one added water molecule (whole or as two hydroxyls) in amorphous In-Ga-Zn oxide (In:Ga:Zn = 2:1:2) (at a site beside a void where it rests at charge 0 as two hydroxyls, with O bonded to In at 2.11 Å, In at 2.22 Å, and O bonded to Ga at 1.85 Å, In at 2.16 Å, Fermi level at the conduction band minimum, against water vapour) was studied in HSE06 (relaxed in HSE06) (remark: a learned potential made the glass; not checked against measurements, and a related check on crystals missed; without dispersion; one site in one model), where its ΔEf (charge 0) equals -0.79 eV.
Within HISS, V_O near the a-Al₂O₃/bixbyite-In₂O₃(001) interface (1.2 Å into the amorphous Al2O3 from interface 1, at a site bonded to 2 Al + 1 In, Fermi level at the VBM of bixbyite In2O3, against O2 molecules) (remark: one site in one model; a lower structure may be missing; not checked against measurements) is found to have a ΔEf, charge state +2 of -3.24 eV.
Si2 adsorbed on Al-terminated Al3Ti(110) was studied in rev-vdW-DF2 (remark: this method missed its lab check), where its ΔE_form (ref. SiH₄(g) and H₂(g)) equals -0.35 eV.
Within optB88-vdW//rev-vdW-DF2, the CH₃CH(CH₃)O adsorbate on W(110) (remark: the same calculation in rev-vdW-DF2 missed its lab check) is found to have a formation energy referenced to gas-phase CH₄, H₂O and H₂ of 0.20 eV.
the CH₂C(C)C(C)CH adsorbate on Ru(101̄1) was studied in optB88-vdW//rev-vdW-DF2 (remark: the same calculation in rev-vdW-DF2 missed its lab check), where its ΔE_form (ref. CH₄(g) and H₂(g)) equals 5.77 eV.
Within optB88-vdW//rev-vdW-DF2, RhCp(CO) adsorbed on Rh(111) (remark: the same calculation in rev-vdW-DF2 missed its lab check) is found to have a formation energy w.r.t. Rh(s) + CH₄(g) + H₂O(g) + H₂(g) of 5.70 eV.
Within rev-vdW-DF2, the CH₃CHC adsorbate on Ir(111) (remark: this method missed its lab check) is found to have a ΔE_form (ref. CH₄(g) and H₂(g)) of 1.74 eV.
Within rev-vdW-DF2, CH₃NH adsorbed on CoAl(110) exposing both Al and Co atoms (remark: this method missed its lab check) is found to have a formation energy referenced to gas-phase CH₄, NH₃ and H₂ of 0.30 eV.
Within optB88-vdW//rev-vdW-DF2, the CH₃N adsorbate on Co(0001) (remark: the same calculation in rev-vdW-DF2 missed its lab check) is found to have a formation energy referenced to gas-phase CH₄, NH₃ and H₂ of 0.31 eV.
interstitial O in non-crystalline In-Ga oxide of metal ratio In:Ga = 1:2 (at a site where it rests at charge 0 as a peroxide ion, with O bonded to Ga at 1.93 Å, In at 2.58 Å, and O bonded to In at 2.09 Å, In at 2.22 Å, Fermi level at the conduction band minimum, against ½O2) was studied in DFT-r2SCAN (remark: a learned potential made the glass; not checked against measurements, and a related check on crystals missed; one site in one model), where its ΔEf (charge 0) equals 0.63 eV and its ΔEf (charge -2) equals -1.10 eV.
Within RPBE//rev-vdW-DF2, the SiHBr adsorbate on Mo(321) (remark: the same calculation in rev-vdW-DF2 missed its lab check; some starts fell apart, so it may be short-lived) is found to have a formation energy referenced to gas-phase SiH₄, HBr and H₂ of -2.51 eV.
Within r2SCAN+rVV10//rev-vdW-DF2, SiFI/NiSi(010) (Ni/Si-terminated, axis convention b < a < c) (remark: the same calculation in rev-vdW-DF2 missed its lab check; some starts fell apart, so it may be short-lived) is found to have a ΔE_form (ref. HF(g), SiH₄(g), HI(g), H₂(g)) of -3.60 eV.